Simulation summary

When ZrTiN2 [P3m1] ((0001) in-plane biaxial strain of -0.5%) is calculated with PET-OMAD-S (machine-learned potential), the volume is 10.5 Å³/atom.
When Ge4SiC3 [P3m1] (external pressure of 1.5 GPa) is calculated with GGA-PBEsol, the volume is 13.1 Å³/atom.